Calculated properties

Q: What does r2SCAN+U give for monoclinic VH2P3O10 [P2_1/c]?
A: The C44 is 26.2 GPa, the C55 is 20.4 GPa, the C66 is 34.0 GPa, the C15 is -10.5 GPa, the C25 is 1.7 GPa and the C35 is -12.8 GPa.

Task: estimate the r²SCAN result for hexagonal Ta2PtAl3 [P6_3/mmc].
Answer: C11 342 GPa, C12 97.0 GPa, C13 120 GPa, C33 380 GPa and C44 118 GPa

Task: estimate the r²SCAN result for CaMgB14 [Imma].
Answer: C44 201 GPa, C55 238 GPa and C66 206 GPa

Q: What does r²SCAN give for monoclinic PtRuO4 [P2_1/c]?
A: The C44 is 151 GPa, the C55 is 124 GPa, the C66 is 195 GPa, the C15 is 63.4 GPa, the C25 is -22.0 GPa and the C35 is 74.6 GPa.

Task: estimate the r²SCAN result for MnAs4 [C2/m].
Answer: C44 25.5 GPa, C55 29.8 GPa, C66 29.0 GPa, C15 -22.0 GPa, C25 -12.2 GPa and C35 -13.6 GPa

Q: What does r2SCAN+rVV10 give for monoclinic C12H17OP [P2_1]?
A: The C44 is 3.2 GPa, the C55 is 6.5 GPa, the C66 is 2.7 GPa, the C15 is 0.4 GPa, the C25 is 0.0 GPa and the C35 is 3.7 GPa.

Task: estimate the r²SCAN result for monoclinic Er2Co3Ge5 [C2/c].
Answer: C11 202 GPa, C12 121 GPa, C13 77.5 GPa, C22 196 GPa, C23 79.1 GPa and C33 203 GPa

Task: estimate the r2SCAN+rVV10 result for monoclinic CaLa5Te6 [C2/m].
Answer: C11 91.6 GPa, C12 31.3 GPa, C13 48.1 GPa, C22 91.5 GPa, C23 48.3 GPa and C33 73.8 GPa